Task: estimate the r²SCAN result for ordered Mg₀.₅Cd₀.₅Se (P4̄m2, tetragonal) (remark: signs depend on the cell's orientation).
Answer: d31 coefficient for second-harmonic generation -12.0 pm/V

Task: estimate the r²SCAN result for Pt₄TiZr₂Sb₄ (I4̄2m, tetragonal) (remark: signs depend on the cell's orientation).
Answer: d14 coefficient for second-harmonic generation -114 pm/V

Q: What does r²SCAN give for MoLu₂O₆ (I4̄2m, tetragonal) (remark: signs depend on the cell's orientation)?
A: The d14 coefficient for second-harmonic generation is 1.78 pm/V.

Task: estimate the r²SCAN result for lutetium metaphosphate (LuP₃O₉) (Cc, monoclinic) (remark: signs depend on the cell's orientation).
Answer: d32 coefficient for second-harmonic generation 0.65 pm/V, d11 coefficient for second-harmonic generation 0.33 pm/V, d33 coefficient for second-harmonic generation -0.24 pm/V, d13 coefficient for second-harmonic generation -0.16 pm/V, d31 coefficient for second-harmonic generation -0.11 pm/V and d12 coefficient for second-harmonic generation -0.05 pm/V

Q: What does r²SCAN give for magnesium tantalate (MgTa₂O₆) (P321, trigonal) (remark: signs depend on the cell's orientation)?
A: The d11 coefficient for second-harmonic generation is -0.41 pm/V.

Task: estimate the r²SCAN result for Bi2Se2S (R3m) (remark: signs depend on the cell's orientation).
Answer: d22 coefficient for second-harmonic generation 98.8 pm/V, d31 coefficient for second-harmonic generation 59.2 pm/V and d33 coefficient for second-harmonic generation 36.5 pm/V

Task: estimate the r²SCAN result for AlGaSe₃ (Cmc2₁, orthorhombic) (remark: signs depend on the cell's orientation).
Answer: d33 coefficient for second-harmonic generation 11.9 pm/V, d32 coefficient for second-harmonic generation -4.82 pm/V and d31 coefficient for second-harmonic generation -2.56 pm/V

Q: What does r²SCAN give for SiTe2 (I-42d) (remark: signs depend on the cell's orientation)?
A: The d14 coefficient for second-harmonic generation is 70.3 pm/V.

Task: estimate the r²SCAN result for AlZn₂CuSe₄ (I4̄2m, tetragonal) (remark: signs depend on the cell's orientation).
Answer: d14 coefficient for second-harmonic generation -13.5 pm/V

Task: estimate the r²SCAN result for Mg3CdO4 (Pmn21) (remark: signs depend on the cell's orientation).
Answer: d33 coefficient for second-harmonic generation 4.20 pm/V, d32 coefficient for second-harmonic generation -1.25 pm/V and d31 coefficient for second-harmonic generation -1.22 pm/V

Task: estimate the r²SCAN result for Ga₃Sr₃SbSi₂O₁₄ (P321, trigonal) (remark: signs depend on the cell's orientation).
Answer: d11 coefficient for second-harmonic generation -0.85 pm/V

Task: estimate the r²SCAN result for benitoite-type CaKP₃O₉ (remark: signs depend on the cell's orientation).
Answer: d22 coefficient for second-harmonic generation 0.04 pm/V

Q: What does r²SCAN give for zinc aluminum telluride (ZnAl₂Te₄) (P4̄2m, tetragonal) (remark: signs depend on the cell's orientation)?
A: The d14 coefficient for second-harmonic generation is 37.2 pm/V.

Q: What does r²SCAN give for Ag2CdSiS4 (I-42m) (remark: signs depend on the cell's orientation)?
A: The d14 coefficient for second-harmonic generation is -6.96 pm/V.

Q: What does r²SCAN give for PtSi₃As₂ (P1, triclinic) (remark: signs depend on the cell's orientation)?
A: The d33 coefficient for second-harmonic generation is -31.0 pm/V, the d32 coefficient for second-harmonic generation is 26.9 pm/V, the d13 coefficient for second-harmonic generation is -18.9 pm/V and the d31 coefficient for second-harmonic generation is 1.49 pm/V.

Task: estimate the r²SCAN result for VGaMg₂O₆ (R3, rhombohedral) (remark: signs depend on the cell's orientation).
Answer: d31 coefficient for second-harmonic generation -8.62 pm/V, d22 coefficient for second-harmonic generation -3.95 pm/V, d33 coefficient for second-harmonic generation -0.29 pm/V and d11 coefficient for second-harmonic generation -0.28 pm/V

Task: estimate the r²SCAN result for In2Se5 (Cc) (remark: signs depend on the cell's orientation).
Answer: d11 coefficient for second-harmonic generation -91.7 pm/V, d13 coefficient for second-harmonic generation 7.49 pm/V, d33 coefficient for second-harmonic generation 6.71 pm/V, d31 coefficient for second-harmonic generation 3.74 pm/V, d32 coefficient for second-harmonic generation 1.67 pm/V and d12 coefficient for second-harmonic generation 1.37 pm/V

Q: What does r²SCAN give for GaBaON (Pca2₁, orthorhombic) (remark: signs depend on the cell's orientation)?
A: The d33 coefficient for second-harmonic generation is -7.83 pm/V, the d32 coefficient for second-harmonic generation is 2.80 pm/V and the d31 coefficient for second-harmonic generation is 2.66 pm/V.

Q: What does r²SCAN give for Ti₂ZrPb₃O₉ (Cm, monoclinic) (remark: signs depend on the cell's orientation)?
A: The d33 coefficient for second-harmonic generation is -12.6 pm/V, the d12 coefficient for second-harmonic generation is 11.8 pm/V, the d11 coefficient for second-harmonic generation is 11.1 pm/V, the d31 coefficient for second-harmonic generation is 8.85 pm/V, the d32 coefficient for second-harmonic generation is -8.23 pm/V and the d13 coefficient for second-harmonic generation is 1.88 pm/V.

Task: estimate the r²SCAN result for NbMgYBaO₆ (P1, triclinic) (remark: signs depend on the cell's orientation).
Answer: d33 coefficient for second-harmonic generation 0.77 pm/V, d32 coefficient for second-harmonic generation 0.62 pm/V, d16 coefficient for second-harmonic generation -0.21 pm/V and d14 coefficient for second-harmonic generation -0.10 pm/V

Task: estimate the r²SCAN result for AlBi₃O₆ (Cmc2₁, orthorhombic) (remark: signs depend on the cell's orientation).
Answer: d32 coefficient for second-harmonic generation 5.89 pm/V, d31 coefficient for second-harmonic generation 4.74 pm/V and d33 coefficient for second-harmonic generation -2.84 pm/V

Q: What does r²SCAN give for ordered ZnTe₀.₂Se₀.₈ (I4̄m2, tetragonal) (remark: signs depend on the cell's orientation)?
A: The d31 coefficient for second-harmonic generation is -28.3 pm/V.

Task: estimate the r²SCAN result for Ag₂SrGeS₄ (I222, orthorhombic) (remark: signs depend on the cell's orientation).
Answer: d14 coefficient for second-harmonic generation 6.35 pm/V

Task: estimate the r²SCAN result for GaInMgTe₄ (I4̄, tetragonal) (remark: signs depend on the cell's orientation).
Answer: d14 coefficient for second-harmonic generation 72.6 pm/V and d31 coefficient for second-harmonic generation -21.4 pm/V